Calculations on CdInPS [#160] with vdW-DF2 yield a ΔHf of -0.49 eV per atom.
Calculations on BiS2 [P-1] with r²SCAN yield a cell volume per atom of 27.9 Å3/atom.
With HSE06+BSE, we obtain for RbIF₆ [#148] (keeping the CsIF₆ lattice) an exciton binding energy (lowest direct state) of 2.492 eV, an energy of the first bright exciton of 2.648 eV and a BSE refractive index at 589 nm of 1.741.
Measurements on V2GaC (P63/mmc) find a = 2.93, c = 12.84 Å (MAX phase) and a density of 6.39 g/cm³ (theoretical density from lattice parameters). With r²SCAN, we obtain for V₂GaC MAX phase a lattice parameter along the a axis of 2.917 angstrom, a c of 12.79 angstrom, a theoretical density of 6.471 g/cm^3, a mean distance to the closest neighbouring atom of 2.180 angstrom, a minimum distance from Ga to its nearest neighbors of 2.692 angstrom and a longest Ga bond length in the first coordination shell of 2.917 angstrom.